Computed values

barium gold silver germanide (BaAuAgGe2) [I-4m2, tetragonal], neutral germanium monovacancy (VGe), 25-atom cell, μi = μi(pure element) by MACE-MPA-0 (machine-learned potential) -> defect formation enthalpy ΔHf 1.10 eV
Ga3BN2As2 [Cm, monoclinic], neutral arsenic monovacancy (VAs) (next to 2 B and 2 Ga), 32-atom cell, μi = μi(pure element) by GGA-PBEsol -> defect formation enthalpy ΔHf 2.20 eV